beta-silicon nitride, As<sub>N</sub>, charge -1, spin 1/2, on the N site with 3 Si at a mean 1.74 Å, about C1 symmetry, nucleus: Si with 4 N at 1.73 to 1.76 Å, 3.17 Å from the atom with the most spin by HSE (remark: this charge is never the stable one) -> net spin on the atom (in its Voronoi cell) 0.021 electrons, net s spin on the atom (in its PAW sphere) 0.009 electrons, net p spin on the atom (in its PAW sphere) 0.010 electrons, net d spin on the atom (in its PAW sphere) 0.001 electrons
polar orthorhombic hafnium oxide (Pca2<sub>1</sub>, No. 29), Si<sub>Hf</sub>, charge -1, spin 1/2, about C1 symmetry, nucleus: Si with 3 O at 1.68 to 1.71 Å, part of the defect and with the most spin by r2SCAN on HSE06 geometries (remark: the electron may be partly the host's own) -> net spin on the atom (in its Voronoi cell) 0.600 electrons
4H-silicon carbide, F<sub>i</sub>-V<sub>Si</sub> pair, 4H polytype, charge -1, spin 1, on the hexagonal site of Si, about Cs symmetry, nucleus: Si with 4 C at 1.81 to 1.91 Å, 1.81 Å from the atom with the most spin, mean of 2 alike by PBEsol on HSE06 geometries -> net spin on the atom (in its Voronoi cell) 0.011 electrons
diamond cubic Si (Fd-3m), Au on Si's site next to C on Si's site, charge -1, spin 1, about C3v symmetry, nucleus: Si with 4 Si at 2.35 to 2.38 Å, 5.51 Å from the atom with the most spin, mean of 3 alike by HSE -> net spin on the atom (in its Voronoi cell) 0.007 electrons, net s spin on the atom (in its PAW sphere) 0.001 electrons, net p spin on the atom (in its PAW sphere) 0.003 electrons